Computed values

Calculations on LaBiGa<sub>2</sub>O<sub>6</sub> (P4/mmm, tetragonal) (under 2.5 GPa) with PBE yield a calculated smallest direct gap of 2.810 eV.

Calculations on ordered Ga<sub>0.5</sub>Al<sub>0.5</sub>N (C2/m, monoclinic) with LDA yield a calculated smallest direct gap of 1.925 eV.

With HSE06, we obtain for SrFI (P63/mmc) a calculated smallest direct gap of 4.797 eV.

Calculations on CaSrHf<sub>2</sub>O<sub>6</sub> (Pmm2, orthorhombic) with PBEsol yield a calculated smallest direct gap of 3.990 eV.

With PBE+rVV10L, we obtain for CuAlTi<sub>2</sub>O<sub>6</sub> (R3, rhombohedral) (-2% axial strain in the [1-100] direction) a calculated smallest direct gap of 1.003 eV.

With HSE06@PBE, we obtain for H<sub>4</sub>PF (P6<sub>3</sub>mc, hexagonal) a calculated smallest direct gap of 7.421 eV.

Calculations on CdZn<sub>2</sub>S<sub>3</sub> (P3m1, trigonal) (-1.2% axial strain in the [1-100] direction) with HSE06@PBE yield a calculated smallest direct gap of 2.407 eV.

Calculations on Cs<sub>2</sub>PbZnBr<sub>6</sub> (Pmm2, orthorhombic) (under 1 GPa) with BLYP+D3 yield a calculated smallest direct gap of 2.110 eV.

With HSE06@PBE, we obtain for Zr<sub>2</sub>GeSiO<sub>8</sub> (I-4, tetragonal) (biaxial ε<sub>∥</sub> = -2%, (001) plane) a calculated smallest direct gap of 6.709 eV.

Calculations on GaGeInO<sub>4</sub> (R3m, rhombohedral) with r2SCAN yield a calculated smallest direct gap of 2.103 eV.

With HSE06@PBE, we obtain for chalcopyrite ZnGeP2 (I-42d) a calculated smallest direct gap of 2.031 eV. In experiments on it, the smallest direct gap is 2.39 eV (300 K, reflectance spectra).

With PBE, we obtain for lithium oxychloride (Li<sub>3</sub>OCl) (Pm-3m, cubic) (biaxial ε<sub>∥</sub> = +0.75%, (111) plane) a calculated smallest direct gap of 4.870 eV.

Calculations on cubic strontium titanate (Pm-3m, cubic) (biaxial ε<sub>∥</sub> = -0.75%, (001) plane) with HSE06 yield a calculated smallest direct gap of 3.717 eV. In experiments on unstrained SrTiO3 (cubic perovskite, Pm-3m), the smallest direct gap is 3.75 eV.

With HSEsol, we obtain for kyanite (Al<sub>2</sub>SiO<sub>5</sub>) (under 4.5 GPa) a calculated smallest direct gap of 7.997 eV. Experimentally, Al2SiO5 (kyanite, P-1) at ambient pressure has a band gap of 9.4 eV (300 K, normal-incidence specular reflectance).

Calculations on zinc-blende SiGe (F-43m) (+1.2% biaxial strain in the (110) plane) with PBE+rVV10L yield a calculated smallest direct gap of 1.064 eV.

Calculations on SrMgFeH<sub>6</sub> (F-43m, cubic) (keeping the CaMgFeH<sub>6</sub> lattice) with WC yield a calculated smallest direct gap of 1.528 eV.

With HSE06@PBE, we obtain for 2H-tin disulfide (P-3m1, trigonal) (biaxial ε<sub>∥</sub> = -0.8%, (0001) plane) a calculated smallest direct gap of 2.699 eV. When unstrained SnS2 (CdI2 type, P-3m1) is measured, the smallest direct gap is 2.88 eV (single crystal, forbidden direct transitions, optical absorption).

With HSE06, we obtain for ordered Sc<sub>0.6</sub>Ga<sub>0.4</sub>N (Immm, orthorhombic) a calculated smallest direct gap of 2.241 eV.

Calculations on ScGaAlN<sub>3</sub> (I4mm, tetragonal) (biaxial ε<sub>∥</sub> = -2%, (001) plane) with HSE06 yield a calculated smallest direct gap of 1.926 eV.

Calculations on Cd<sub>3</sub>SeTe<sub>2</sub> (P3m1, trigonal) (-2.4% axial strain in the [0001] direction) with HSE06@PBE yield a calculated smallest direct gap of 1.132 eV.

Calculations on InB<sub>2</sub>AlP<sub>4</sub> (Amm2, orthorhombic) with r2SCAN yield a calculated smallest direct gap of 0.662 eV.

With PBE+D3(BJ), we obtain for Bi2InSbS6 (R3m) a calculated smallest direct gap of 0.623 eV.

With HSE06@PBE, we obtain for a sheet of BiSbIBr5 (+2.25% biaxial strain in its plane) a calculated smallest direct gap of 3.204 eV.

With r2SCAN, we obtain for In<sub>2</sub>GaAlSb<sub>4</sub> (P-4m2, tetragonal) a calculated smallest direct gap of 0.428 eV.